Calculated properties

Crystal	Space group	System	Theory	Remark	Result
Al₃Os₂	#139	vacancies created by randomly removing Os atoms, 6.0 per 100 lattice sites, or 15% of the Os sites	r2SCAN on PBEsol geometries	-	estimated relative weight of Al states in the Fermi-level PDOS 12 %; estimated relative weight of Os states in the Fermi-level PDOS 88 %
molybdenum disilicide	#139	random distribution of P on the Si sublattice, 5.8 per 100 lattice sites, or 9% of the Si sites	r2SCAN on PBEsol geometries	-	estimated relative weight of Mo states in the Fermi-level PDOS 70 %; estimated relative weight of Si states in the Fermi-level PDOS 24 %; estimated relative weight of P states in the Fermi-level PDOS 5 %
nickel disilicide	#225	randomly distributed C interstitials, 5.8 per 100 lattice sites	r2SCAN on PBEsol geometries	many defects may have changed form on relaxing; not fully relaxed	estimated relative weight of Ni states in the Fermi-level PDOS 65 %; estimated relative weight of Si states in the Fermi-level PDOS 32 %; estimated relative weight of C states in the Fermi-level PDOS 3 %
RhSi	Pnma	randomly placed interstitial O atoms, 3.0 per 100 lattice sites	r2SCAN on PBEsol geometries	many defects may have changed form on relaxing	estimated relative weight of Si states in the Fermi-level PDOS 11 %; estimated relative weight of Rh states in the Fermi-level PDOS 88 %; estimated relative weight of O states in the Fermi-level PDOS 1 %
titanium monosilicide	#62	vacancies created by randomly removing Si atoms, 12.0 per 100 lattice sites, or 24% of the Si sites	r2SCAN on PBEsol geometries	the lattice partly rebuilt itself on relaxing; a cell changed shape, which a film might not allow; not fully relaxed	estimated relative weight of Ti states in the Fermi-level PDOS 97 %; estimated relative weight of Si states in the Fermi-level PDOS 3 %
AlY	#63	random distribution of Y on the Al sublattice, 6.2 per 100 lattice sites, or 12% of the Al sites	r2SCAN on PBEsol geometries	even the perfect host changes shape in PBEsol, so it may not keep this structure; a cell changed shape, which a film might not allow	estimated relative weight of Y states in the Fermi-level PDOS 95 %; estimated relative weight of Al states in the Fermi-level PDOS 5 %
structurally amorphous Ti₅Si₃	-	melt-quenched	r2SCAN on PBEsol geometries	a learned potential made the glass	rough Ti-derived fraction of the atom-projected DOS at the Fermi level 97 %; rough Si-derived fraction of the atom-projected DOS at the Fermi level 3 %
titanium disilicide	#70	randomly distributed O interstitials, 2.9 per 100 lattice sites	r2SCAN on PBEsol geometries	the interstitials may not be on their most stable site	estimated relative weight of Ti states in the Fermi-level PDOS 82 %; estimated relative weight of Si states in the Fermi-level PDOS 17 %; estimated relative weight of O states in the Fermi-level PDOS 1 %